First-principles data

When Mn2Pd6B [P4/mmm, tetragonal] is calculated with DFT-r2SCAN, the enthalpy of formation is -0.42 eV atom⁻¹.
When NaLaRu3OsAs4 [P2, monoclinic] is calculated with DFT-r2SCAN, the enthalpy of formation is -0.57 eV atom⁻¹.
We ran DFT-r2SCAN on NiPd5 [P4/mmm, tetragonal] and found that its enthalpy of formation is -0.01 eV atom⁻¹.
We ran HSEsol on Pd2TiO4 [P2/m, monoclinic] and found that its enthalpy of formation is -1.71 eV atom⁻¹.
When W3Ru3Cd [Cm, monoclinic] is calculated with DFT-r2SCAN, the enthalpy of formation is 0.05 eV atom⁻¹.
We ran DFT-r2SCAN on Fe2SnGe [P-3m1] and found that its enthalpy of formation is 0.02 eV atom⁻¹.
When Ge2TaO6 [Pc, monoclinic] is calculated with DFT-r2SCAN, the enthalpy of formation is -2.22 eV atom⁻¹.
When Ni2Al2O5 [Pmma, orthorhombic] is calculated with r2SCAN+U, the enthalpy of formation is -2.42 eV atom⁻¹.
We ran DFT-r2SCAN on MnPtGa4 [R-3m, rhombohedral] and found that its enthalpy of formation is -0.30 eV atom⁻¹.
We ran DFT-r2SCAN on Sr2MgAlN3 [P2_1/c, monoclinic] and found that its enthalpy of formation is -1.07 eV atom⁻¹.
When ReCoCu2AuGe [Pmma] is calculated with DFT-r2SCAN, the enthalpy of formation is 0.05 eV atom⁻¹.
We ran DFT-r2SCAN on Ba3Cu2Ga [P3m1] and found that its enthalpy of formation is -0.15 eV atom⁻¹.
When Au3Ga [I-4, tetragonal] (no spin) is calculated with DFT-r2SCAN, the enthalpy of formation is -0.08 eV atom⁻¹.
We ran r2SCAN+U on grattarolaite (Fe3O3(PO4)) and found that its enthalpy of formation is -1.97 eV atom⁻¹.
We ran r2SCAN+U on AgCuFeCrO4 [P2/m, monoclinic] and found that its enthalpy of formation is -1.46 eV atom⁻¹.
When CuHf2O5 [P-1] is calculated with DFT-r2SCAN, the enthalpy of formation is -2.96 eV atom⁻¹.
When Cu2HfRuS5 [Pmn21] is calculated with r2SCAN+rVV10, the enthalpy of formation is -0.86 eV atom⁻¹.
When WNi3P4 [C2/m, monoclinic] is calculated with r2SCAN+rVV10, the enthalpy of formation is -0.48 eV atom⁻¹.
We ran r2SCAN+rVV10 on GeBPO5 [P1, triclinic] and found that its enthalpy of formation is -2.18 eV atom⁻¹.
When Ba2SrAl2N4 [C2/c] is calculated with DFT-r2SCAN, the enthalpy of formation is -1.09 eV atom⁻¹.
When Mg3RuO5 [Cmme] is calculated with r2SCAN+U, the enthalpy of formation is -2.38 eV atom⁻¹.
We ran DFT-r2SCAN on Sr3Au2O4 [P-1, triclinic] and found that its enthalpy of formation is -1.90 eV atom⁻¹.
We ran DFT-r2SCAN on anti-La2O3-type magnesium nitride and found that its enthalpy of formation is -0.79 eV atom⁻¹. In experiments on Mg3N2 (Ia-3), the formation enthalpy is -460 kJ/mol, or -0.954 eV/atom (298 K).
When PbAu2O5 [Imma, orthorhombic] is calculated with r2SCAN+rVV10, the enthalpy of formation is -0.37 eV atom⁻¹.